First-principles data

SiMe3Cl adsorbed on Ge(100)-(2×1), with one OH and one H on each dimer, and every OH on the same side of the row, coverage 0.78 per nm², reacted: split into SiC3H9 (on O) and Cl (unbound), 1 Si-Cl bond opened / rev-vdW-DF2//r²SCAN+rVV10 (remark: not checked against measurements; other products may be lower) / reactive adsorption energy from the gas (negative if exothermic) -0.86 eV
butanal adsorbed on dried amorphous SiO2, with strained, exposed Si and 1.4 free OH per nm², coverage 0.69 per nm², reacted: its O on 1 Si, 1 of its C on 1 O, inserted into a surface bond, and in the surface 1 Si-O bond opened / ωB97M-V//r²SCAN+rVV10 (remark: the same calculation in r2SCAN+rVV10 missed its lab check; one small patch, and a learned potential made the glass; the surface is metastable, as it has a lower form; other products may be lower) / reactive adsorption energy from the gas (negative if exothermic) -2.49 eV
F2 on a-Si3N4 with 4.3 NH2 and 4.3 NH per nm², coverage 0.86 per nm², reacted: split into 2 × F (on Si), 1 F-F bond opened / ωB97M-V//r²SCAN+rVV10 (remark: not checked against measurements; one small patch, and a learned potential made the glass; the surface is metastable, as it has a lower form) / reactive adsorption energy from the gas (negative if exothermic) -5.65 eV
ZnEt2 adsorbed on hydroxylated bixbyite In2O3(111), with 3.4 bridging OH per nm², coverage 0.56 per nm², reacted: split into ZnC2H5 (on O) and C2H5 (on O), 1 Zn-C bond opened / RPBE-D3//r²SCAN+rVV10 (remark: not checked against measurements; electrons probably enter the slab's conduction band, so it's sensitive to the cell and method; other products may be lower) / reactive adsorption energy from the gas (negative if exothermic) -1.59 eV
Si2Cl6 adsorbed on Ir(111), with a quarter layer of O in fcc hollows (2×2), coverage 0.98 per nm², reacted: split into SiCl2 (on Ir and O), SiOCl3 (with O from the surface, on Ir) and Cl (on Ir), 1 Si-Si and 1 Si-Cl bonds opened / rev-vdW-DF2 (remark: not checked against measurements; other products may be lower) / reactive adsorption energy from the gas (negative if exothermic) -4.34 eV
Si2H6 adsorbed on bare cubic TaN(100), distorted, coverage 0.65 per nm², reacted: split into 2 × SiH3 (on Ta), 1 Si-Si bond opened / vdW-DF2 (remark: the same calculation in r2SCAN+rVV10 missed its lab check; the clean slab has a lower form in this method; the thin slab distorts; the surface is metastable, as it has a lower form; other products may be lower) / reactive adsorption energy from the gas (negative if exothermic) -1.78 eV
SiH2(NEt2)2 adsorbed on bare W(110), coverage 0.67 per nm², reacted: split into SiC8H21N2 (on W) and H (on W), 1 C-H bond opened / rev-vdW-DF2 (remark: the same calculation in r2SCAN+rVV10 missed its lab check; other products may be lower) / reactive adsorption energy from the gas (negative if exothermic) -3.74 eV
3-hexyne adsorbed on Si(100)-(2×1), with one H on each dimer atom, coverage 0.85 per nm², reacted: 2 of its C on 1 Si, inserted into a surface bond, and in the surface 1 Si-Si bond opened / rev-vdW-DF2//r²SCAN+rVV10 (remark: not checked against measurements; other products may be lower) / reactive adsorption energy from the gas (negative if exothermic) -1.82 eV
SiH(NMe2)3 adsorbed on bare rutile SnO2(110), coverage 0.78 per nm², reacted: split into SiC6H18N3 (on O and Sn) and H (on O), 1 Si-H bond opened / RPBE-D3//r²SCAN+rVV10 (remark: not checked against measurements; electrons probably enter the slab's conduction band, so it's sensitive to the cell and method; depends on the slab's thickness; other products may be lower) / reactive adsorption energy from the gas (negative if exothermic) -3.98 eV
AlMe3 adsorbed on GaN(0001), with three Cl for every four top Ga atoms, coverage 0.95 per nm², reacted: split into AlC2H6Cl (with Cl from the surface, unbound) and CH3 (on Ga), 1 Al-C bond opened / rev-vdW-DF2//r²SCAN+rVV10 (remark: not checked against measurements; the slab has an unscreened polarization field; counts from the monomer, though the vapour can be largely dimers; other products may be lower) / reactive adsorption energy from the gas (negative if exothermic) -1.06 eV
CO2 on Si0.5Ge0.5(100) whose Si–Ge dimers carry OH on Si and H on Ge, alternating sides along the row, coverage 0.82 per nm², reacted: 1 of its O on 1 Si, its C on 1 Ge, inserted into a surface bond, and in the surface 1 Ge-Si bond opened / ωB97M-V//r²SCAN+rVV10 (remark: not checked against measurements; one random arrangement of the alloy; other products may be lower) / reactive adsorption energy from the gas (negative if exothermic) -0.81 eV
trifluoroacetylacetone (enol) adsorbed on bare TiN(100), coverage 0.86 per nm², reacted: split into C5H5O2F2 (on Ti) and F (on Ti), 1 C-F bond opened / r²SCAN+rVV10 (remark: this method missed its lab check; other products may be lower) / reactive adsorption energy from the gas (negative if exothermic) -4.11 eV
SiHMe3 adsorbed on bare Co(0001), coverage 1.19 per nm², reacted: split into SiC3H9 (on Co) and H (on Co), 1 Si-H bond opened / vdW-DF2 (remark: the same calculation in r2SCAN+rVV10 missed its lab check; other products may be lower) / reactive adsorption energy from the gas (negative if exothermic) -0.48 eV
SiH3(NMe2) adsorbed on Ru(0001), with a quarter layer of O in hcp hollows (2×2), coverage 0.99 per nm², reacted: split into SiC2H7N (on Ru) and 2 × H (on Ru), 2 Si-H bonds opened / rev-vdW-DF2 (remark: not checked against measurements; other products may be lower) / reactive adsorption energy from the gas (negative if exothermic) -2.84 eV
HCl adsorbate on non-crystalline HfO2 with an areal density of 6.7 OH groups per nm², coverage 0.84 per nm², reacted: split into Cl (on Hf) and H (on O), 1 Cl-H bond opened / RPBE-D3//r²SCAN+rVV10 (remark: not checked against measurements; one small patch, and a learned potential made the glass; other products may be lower) / reactive adsorption energy from the gas (negative if exothermic) -1.34 eV
InMe3 adsorbed on fluorinated rutile TiO2(110), with 5.2 terminal F and 5.2 bridging F per nm², coverage 0.87 per nm², reacted: split into InCH3 (on F and O) and C2H6 (unbound), 2 In-C bonds opened and 1 C-C bond formed / HSE06-D3//r²SCAN+rVV10 (remark: not checked against measurements; depends on the slab's thickness; the surface is metastable, as it has a lower form; other products may be lower) / reactive adsorption energy from the gas (negative if exothermic) -2.99 eV
SiMeCl3 adsorbed on bare CoSi2(111), ending in a Si-Co-Si trilayer, coverage 0.91 per nm², reacted: split into SiCH3Cl2 (on Co and Si) and Cl (on Co and Si), 1 Si-Cl bond opened / rev-vdW-DF2 (remark: not checked against measurements; other products may be lower) / reactive adsorption energy from the gas (negative if exothermic) -1.17 eV
(CH3)3SiN(CH3)2 adsorbed on bare Mo(110), coverage 0.89 per nm², reacted: split into SiC4H12N (on Mo) and CH3 (on Mo), 1 Si-C bond opened / vdW-DF2 (remark: the same calculation in r2SCAN+rVV10 missed its lab check; other products may be lower) / reactive adsorption energy from the gas (negative if exothermic) -1.20 eV
adsorbed CF2 on the hydroxylated (-111) surface of monoclinic ZrO2, with 4.5 bridging OH groups per nm², coverage 0.75 per nm², reacted: split into CHOF (with OH from the surface, on Zr) and F (on Zr), 1 C-F bond opened / rev-vdW-DF2//r²SCAN+rVV10 (remark: not checked against measurements; other products may be lower) / reactive adsorption energy from the gas (negative if exothermic) -1.81 eV
AlEt3 adsorbed on bare NiSi(010), in the setting Pnma, whose b is the shortest axis, coverage 0.89 per nm², reacted: split into AlC4H10 (on Ni) and C2H5 (on Si), 1 Al-C bond opened / r²SCAN+rVV10 (remark: not checked against measurements; the thin slab distorts; counts from the monomer, though the vapour can be largely dimers; the surface is metastable, as it has a lower form; other products may be lower) / reactive adsorption energy from the gas (negative if exothermic) -2.98 eV
ZnCl2 adsorbed on bare β-Ga2O3(010), coverage 0.73 per nm², reacted: split into ZnCl (on Ga and O) and Cl (on Ga), 1 Zn-Cl bond opened / ωB97M-V//r²SCAN+rVV10 (remark: not checked against measurements; the surface is metastable, as it has a lower form; other products may be lower) / reactive adsorption energy from the gas (negative if exothermic) -3.28 eV
HI adsorbate on a bare α-Al2O3(0001) slab, coverage 0.73 per nm², reacted: split into I (on Al) and H (on O), 1 I-H bond opened / rev-vdW-DF2//r²SCAN+rVV10 (remark: not checked against measurements; other products may be lower) / reactive adsorption energy from the gas (negative if exothermic) -1.96 eV
GeH4 adsorbed on the clean NiAl(110) surface, coverage 1.08 per nm², reacted: split into GeH3 (on Ni) and H (on Ni), 1 Ge-H bond opened / rev-vdW-DF2 (remark: the same calculation in r2SCAN+rVV10 missed its lab check; other products may be lower) / reactive adsorption energy from the gas (negative if exothermic) -1.11 eV
B2H6 adsorbate on non-crystalline InGaZnO4 with an areal density of 6.9 OH groups per nm², coverage 0.86 per nm², reacted: split into B2H5 (on O) and H (on Ga), 1 B-H bond opened / HSE06-D3//r²SCAN+rVV10 (remark: not checked against measurements; one small patch, and a learned potential made the glass; the surface is metastable, as it has a lower form; other products may be lower) / reactive adsorption energy from the gas (negative if exothermic) -1.39 eV